We ran GGA-PBEsol on BC2P [Pmm2, orthorhombic] and found that its lowest optical phonon at the zone centre (negative if imaginary) is 444.1 cm⁻¹.

When TiGeO4 [F-43m, cubic] (at 3 GPa) is calculated with GGA-PBEsol, the lowest optical phonon at the zone centre (negative if imaginary) is -111.5 cm⁻¹.

When a 2D sheet of tungsten molybdenum sulfide (WMoS4) (+1.5% uniaxial strain in its plane, at right angles to a shortest lattice vector) is calculated with GGA-PBEsol, the lowest optical phonon at the zone centre (negative if imaginary) is 141.6 cm⁻¹.

We ran GGA-PBEsol on scandium gallium nitride (ScGaN2) [P3m1, trigonal] and found that its lowest optical phonon at the zone centre (negative if imaginary) is 144.7 cm⁻¹ and its mean electronic relative permittivity is 6.609.

When alpha-anhydrous cadmium sulfate (+3% biaxial strain in the (001) plane, other dimensions held) is calculated with GGA-PBE, the lowest optical phonon at the zone centre (negative if imaginary) is 62.57 cm⁻¹.

When a sheet of ZrTiSe4 (-0.8% biaxial strain in its plane) is calculated with PET-OMat-S (machine-learned potential), the lowest optical phonon at the zone centre (negative if imaginary) is -73.59 cm⁻¹.

When zirconium trisulphide [P2_1/m, monoclinic] is calculated with MACE-MPA-0+D3(BJ) (machine-learned potential), the lowest optical phonon at the zone centre (negative if imaginary) is 63.24 cm⁻¹.

When LiHTa2O6 [R3, rhombohedral] is calculated with GGA-PBEsol, the lowest optical phonon at the zone centre (negative if imaginary) is -1395 cm⁻¹, the mean electronic relative permittivity is 4.670, the long-wavelength refractive index (mean over directions) is 2.161 and the birefringence (extraordinary less ordinary index) is -0.614.

We ran CHGNet 0.3.0 (machine-learned potential) on CdCo3O4 [Pm] (remark: not the ground state) and found that its lowest optical phonon at the zone centre (negative if imaginary) is 53.74 cm⁻¹.

When platinum monosilicide [Pnma, orthorhombic] (on the lattice of NiSi) is calculated with GGA-PBEsol, the lowest optical phonon at the zone centre (negative if imaginary) is 87.47 cm⁻¹.

We ran PET-OMat-S (machine-learned potential) on Ge3Si [P3m1, trigonal] and found that its lowest optical phonon at the zone centre (negative if imaginary) is 52.66 cm⁻¹.

We ran PET-OMAD-S (machine-learned potential) on tantalum niobium phosphide (TaNb2P3) [P-6m2, hexagonal] and found that its lowest optical phonon at the zone centre (negative if imaginary) is 133.4 cm⁻¹.

When bismuth aluminum oxide (BiAl3O6) [R3, rhombohedral] is calculated with SevenNet-0 (machine-learned potential), the lowest optical phonon at the zone centre (negative if imaginary) is 118.2 cm⁻¹.

We ran r2SCAN+D3(BJ)-ATM on Sc2H3P3O9 [P6_3/m, hexagonal] and found that its lowest optical phonon at the zone centre (negative if imaginary) is 68.78 cm⁻¹.

When cadmium mercury telluride (CdHgTe2) [Pmn2_1, orthorhombic] is calculated with MACE-MPA-0+D3(BJ) (machine-learned potential), the lowest optical phonon at the zone centre (negative if imaginary) is 18.53 cm⁻¹.

We ran PET-MAD-S 1.6 (machine-learned potential) on CdCuPF [P-6m2, hexagonal] and found that its lowest optical phonon at the zone centre (negative if imaginary) is 46.26 cm⁻¹.